First-principles data

- AlN(10-10) with one OH adsorbed at each top-layer Al site and one H at each top-layer N site, Ga atom (bonded to 3 C, and to O of the surface) of intact adsorbed GaMe3, surface coverage 1.08 nm⁻²: r2SCAN on r2SCAN+rVV10 geometries (remark: the surface is metastable, as it has a lower form) ground-state partial charge on Ga from Bader analysis 1.34 e, Bader charge on Ga in the core-hole state, including the charge of the hole 1.62 e, increase in the adsorbate's Bader electron population with the core hole (an overestimate of the charge transfer) 0.12
- GaP, cadmium–oxygen defect pair (CdGa–OP), charge -2, atom: Ga with 3 P at 2.42 to 2.53 Å, 1 Cd at 2.79 Å and 1 O at 2.90 Å, 2.8 Å from the defect: DFT (r2SCAN) ground-state q_Bader(Ga) 0.45 e, change in Ga Bader charge relative to the perfect crystal -0.35 e
- GaN, interstitial nickel (Ni_i), in the q = 0 charge state: DFT (r2SCAN) Bader partial charge q on one gallium atom lying 3.8 Å from the defect center 1.62 e
- zinc-blende GaAs in F-43m, Cu on Ga's site next to N on As's site, charge -2, atom: Ga with 1 N at 1.99 Å and 3 As at 2.52 Å, 2.0 Å from the defect: DFT (r2SCAN) ground-state q_Bader(Ga) 0.91 e, change in Ga Bader charge relative to the perfect crystal 0.24 e
- Mo3Si in Pm-3n, Ga migration by the vacancy mechanism, on Mo's site, paired with a vacancy of Mo: DFT (r2SCAN) QTAIM (Bader) net atomic charge of Ga at the saddle point -0.12 e, Ga magnetic moment at the saddle point 0 μ_B, defect relaxation volume in the saddle-point configuration -3.1 Å3, nearest gallium-molybdenum distance at the transition state 2.47 Å, nearest gallium-silicon distance at the transition state 2.54 Å
- Mo2C in Pbcn, No. 60, interstitial gallium (Ga_i): DFT (r2SCAN) q_Bader(Ga) -0.10 e, local magnetic moment on Ga 0 μ_B, V_rel 15.2 Å3, closest Ga-C contact 2.36 Å, closest Ga-Mo contact 2.37 Å
- TiN in Fm-3m, No. 225, vacancy-mediated gallium diffusion, N-site substitutional–vacancy pair, vacancy also on the N site: DFT (r2SCAN) QTAIM (Bader) net atomic charge of Ga at the saddle point -0.59 e, Ga magnetic moment at the saddle point 0 μ_B, defect relaxation volume in the saddle-point configuration 17.9 Å3, nearest gallium-nitrogen distance at the transition state 1.88 Å, nearest gallium-titanium distance at the transition state 2.32 Å
- Ga/h-BN free-standing monolayer with a pentagon-heptagon grain boundary, tilt angle 21.8°, homoelemental N-N bonds (one Ga atom), adsorption minimum, atom coming from beneath the sheet: r2SCAN+rVV10 QTAIM charge of Ga 1.13 e, μ_Ga (Hirshfeld) 0.72 μ_B, M_tot 1 μ_B, shortest gallium–nitrogen distance 1.85 Å
- bare β-Ga2O3 (010) surface, surface Ga atom (bonded to 5 O; 1.7 Å below the adsorbate-free surface's top heavy atom) beside the adsorbed product of the step TiCl4 → TiCl3* + Cl*, surface coverage 0.73 nm⁻²: r2SCAN on r2SCAN+rVV10 geometries (remark: the surface is metastable, as it has a lower form; the product may have lower forms) ground-state partial charge on Ga from Bader analysis 1.94 e, Bader charge on Ga in the core-hole state, including the charge of the hole 2.29 e
- Si0.5Ge0.5(100)-p(2×2) (clean, asymmetric-dimer model), Ga atom (in C2H6Ga; bonded to 2 C, and to Ge of the surface) of reacted GaMe3 (split into C2H6Ga (on Ge) and CH3 (on Si)), surface coverage 0.82 nm⁻²: r2SCAN on r2SCAN+rVV10 geometries (remark: one random arrangement of the alloy; other products may be lower) ground-state partial charge on Ga from Bader analysis 0.99 e, Bader charge on Ga in the core-hole state, including the charge of the hole 1.02 e, increase in the adsorbate's Bader electron population with the core hole (an overestimate of the charge transfer) 0.64